[DFT (PBE)] monoclinic CuP2 [P2_1/c]: net magnetic moment μ = 0.00 Bohr magnetons per atom
[r2SCAN+D3] orthorhombic Ca(OH)2 [Pna2_1]: net magnetic moment μ = 0.00 Bohr magnetons per atom
[DFT (r2SCAN)] monoclinic KCuFe2Se4 [P2]: net magnetic moment μ = 0.00 Bohr magnetons per atom
[r2SCAN+rVV10] hexagonal Th3ZrSb5 [P6_3/mcm]: net magnetic moment μ = 0.00 Bohr magnetons per atom